Simulation summary

| Formula | Space group | Theory | Formation energy [eV per atom] |
|---|---|---|---|
| Mo7Ru | #229 | DFT-LDA | 0.07 |